MgZrIrNi in #216; hybrid DFT (HSE06); density of states within about 0.2 eV of the Fermi level: 0.527 states/eV per atom; mean Fermi velocity: 5.605 10⁵ m/s
HfTi<sub>3</sub>CN<sub>2</sub> in #44; DFT-PBEsol; density of states within about 0.2 eV of the Fermi level: 0.698 states/eV per atom; shear modulus (Hill average): 125.2 GPa; Young's modulus (Hill average): 317.3 GPa; Poisson's ratio (Hill average): 0.267; longitudinal speed of sound in a polycrystal: 7.283 km/s; transverse speed of sound in a polycrystal: 4.104 km/s
YB in R-3m; DFT (r2SCAN); density of states within about 0.2 eV of the Fermi level: 0.777 states/eV per atom; mean Fermi velocity: 3.350 10⁵ m/s; Drude plasma energy (mean over directions): 4.137 eV; Drude plasma energy (in the basal plane): 4.502 eV; Drude plasma energy (along c): 3.289 eV; resistivity times mean free path, ρλ (mean over directions): 11.11 10⁻¹⁶ Ω m²
Pd<sub>5</sub>Al in #123; DFT (LDA); density of states within about 0.2 eV of the Fermi level: 1.143 states/eV per atom
TiTaS3Se in P3m1, on the lattice of HfTaS3Se; rVV10; density of states within about 0.2 eV of the Fermi level: 0.525 states/eV per atom
Hf<sub>2</sub>In<sub>2</sub>N in #166, on the lattice of Ti2In2N; DFT (r2SCAN); density of states within about 0.2 eV of the Fermi level: 0.344 states/eV per atom
ZrNi<sub>2</sub>Si<sub>2</sub> in #139, -1.5% biaxial strain in the (110) plane; DFT (r2SCAN); density of states within about 0.2 eV of the Fermi level: 0.530 states/eV per atom; energy relative to the unstrained cell: 6.410 meV/atom; mean in-plane stress, positive in tension: -5.125 GPa
Ba<sub>2</sub>As in #139, +1.5% biaxial strain in the (100) plane; MS-B86bl; density of states within about 0.2 eV of the Fermi level: 0.536 states/eV per atom